[r2SCAN] Na3AgGe2S6 (P1): mean Na–neighbor distance (4 nearest neighbors) = 2.785 Å